Computed values

According to hybrid DFT (HSE06), a (10-10)-oriented surface of RhNaRb2Cl6 in No. 164 (6.0 Å thick) has an electron affinity χ of 2.8 eV.